Simulation summary

- Ba2NiP2 (I4/mmm), at 1 GPa: DFT (PBEsol) (remark: doubtful: the average over energy may be far from the value at the Fermi level itself, and can even change the other way) average DOS within approximately ±0.2 eV of the Fermi level 0.894 states/eV per atom
- ordered Hf2In0.5Ga0.5 (Cmmm, No. 65): SCAN+rVV10 average DOS within approximately ±0.2 eV of the Fermi level 0.382 states/eV per atom
- LuMnOTe2 (C2/m), on the lattice of LaMnOTe2: DFT (PBEsol) average DOS within approximately ±0.2 eV of the Fermi level 0.263 states/eV per atom, spin polarization near the Fermi level 32.90 %, largest on-site spin moment 4.108 Bohr magnetons
- ZnFeNb2 (P4/mmm, No. 123): DFT (LDA) average DOS within approximately ±0.2 eV of the Fermi level 0.848 states/eV per atom, average band velocity magnitude at EF 3.124 10⁵ m/s
- GaMnNi2 (Fm-3m, No. 225): DFT (r2SCAN) average DOS within approximately ±0.2 eV of the Fermi level 0.696 states/eV per atom, average band velocity magnitude at EF 4.208 10⁵ m/s, spin polarization near the Fermi level -49.55 %, largest on-site spin moment 3.743 Bohr magnetons; vs expt.: ordered moment = 3.05 μB (for Mn, 220 K, powder neutron diffraction)
- B2 IrAl (Pm-3m), +1% uniaxial strain along [110]: MS1 (remark: doubtful) average DOS within approximately ±0.2 eV of the Fermi level 0.302 states/eV per atom, average band velocity magnitude at EF 4.122 10⁵ m/s
- AlCuPt2 (P2/m, No. 10), under uniaxial strain of +2% in the [001] direction: AM05 average DOS within approximately ±0.2 eV of the Fermi level 0.480 states/eV per atom, average band velocity magnitude at EF 5.168 10⁵ m/s
- CrV2MoN4 (P-3m1), -1% biaxial strain in the (0001) plane: DFT (r2SCAN) average DOS within approximately ±0.2 eV of the Fermi level 0.347 states/eV per atom, strain energy Es 4.425 meV/atom, mean biaxial stress (tension positive) -7.906 GPa
- CaIrO3 (P6322): DFT (LDA) average DOS within approximately ±0.2 eV of the Fermi level 0.533 states/eV per atom
- WNb2SiGe5 (C2, No. 5): MVS average DOS within approximately ±0.2 eV of the Fermi level 0.262 states/eV per atom
- Sn3SiO (Cmcm, No. 63): DFT (LDA) average DOS within approximately ±0.2 eV of the Fermi level 0.358 states/eV per atom
- Al4Cu5Pt (P3m1, No. 156): WC (remark: doubtful) average DOS within approximately ±0.2 eV of the Fermi level 0.302 states/eV per atom
- PtPdV6 (Pm-3, No. 200): DFT (LDA) average DOS within approximately ±0.2 eV of the Fermi level 1.518 states/eV per atom
- B19 MoIr (Pmma): TPSS average DOS within approximately ±0.2 eV of the Fermi level 0.678 states/eV per atom, average band velocity magnitude at EF 5.450 10⁵ m/s
- RhCdBr6 (R-3, No. 148): vdW-DF-C09 average DOS within approximately ±0.2 eV of the Fermi level 0.657 states/eV per atom
- 1T-HfTe2 (P-3m1, No. 164), (0001) in-plane biaxial strain of -1.2%: rev-vdW-DF2 average DOS within approximately ±0.2 eV of the Fermi level 0.303 states/eV per atom, average band velocity magnitude at EF 4.961 10⁵ m/s, strain energy Es 2.628 meV/atom, mean biaxial stress (tension positive) -1.028 GPa
- PdWZr6 (I4/mmm, No. 139), same cell size and shape as Nb6WPd: DFT (r2SCAN) average DOS within approximately ±0.2 eV of the Fermi level 1.128 states/eV per atom, GH 46.74 GPa, Young's modulus E in the Hill approximation 130.1 GPa, stiffness matrix element C11 265.9 GPa, stiffness matrix element C12 161.7 GPa, stiffness matrix element C13 177.2 GPa
- SrAg2Si2 (I4/mmm), -2% biaxial strain in the (001) plane: optB88-vdW average DOS within approximately ±0.2 eV of the Fermi level 0.282 states/eV per atom, strain energy Es 6.040 meV/atom, mean biaxial stress (tension positive) -2.428 GPa
- Ga2Co2Ca (I4/mmm, No. 139), same cell size and shape as CaCo2Si2: LAK average DOS within approximately ±0.2 eV of the Fermi level 0.583 states/eV per atom
- PtLuCd2 (Cmcm, No. 63): optB88-vdW average DOS within approximately ±0.2 eV of the Fermi level 0.446 states/eV per atom
- Fe2Pt5Ni3 (C2/m), +1% uniaxial strain along [010]: DFT (PBEsol) average DOS within approximately ±0.2 eV of the Fermi level 1.035 states/eV per atom, spin polarization near the Fermi level -36.63 %, largest on-site spin moment 2.941 Bohr magnetons, strain energy Es 0.531 meV/atom, σ_uniaxial (tensile > 0) 1.393 GPa
- InCo (C2/m, No. 12): AM05 average DOS within approximately ±0.2 eV of the Fermi level 1.024 states/eV per atom, spin polarization near the Fermi level -56.58 %, largest on-site spin moment 1.267 Bohr magnetons
- SnPtCd (F-43m, No. 216): hybrid DFT (HSE06) average DOS within approximately ±0.2 eV of the Fermi level 0.343 states/eV per atom, average band velocity magnitude at EF 12.46 10⁵ m/s, GH 26.82 GPa, Young's modulus E in the Hill approximation 74.17 GPa, stiffness matrix element C11 138.9 GPa, stiffness matrix element C12 88.91 GPa
- V3Mo3Si2 (R32): DFT (r2SCAN) average DOS within approximately ±0.2 eV of the Fermi level 0.392 states/eV per atom